{"compound": "Ti₃S₃Se₂Te", "space_group": "P3m1", "method": "HSE06+D3(BJ)", "remark": "doubtful: it includes the strain energy of another functional's geometry", "energy of formation [eV per atom]": -1.32}
{"compound": "MoSe2", "space_group": "P-3m1", "method": "AM05", "remark": "doubtful: it includes the strain energy of another functional's geometry", "energy of formation [eV per atom]": -0.44, "observed": "MoSe2 (P63/mmc): formation enthalpy -234.4 kJ/mol (298 K, fluorine combustion calorimetry)"}
{"compound": "Li2UO4", "space_group": "I4/mmm", "method": "GGA-PBEsol", "energy of formation [eV per atom]": -2.54, "observed": "Li2UO4 (α, Pnma): formation enthalpy -463.31 kcal/mol (298 K, solution-reaction calorimetry)"}
{"compound": "Ga3AlNP3", "space_group": "R3m", "method": "r²SCAN", "energy of formation [eV per atom]": -0.42}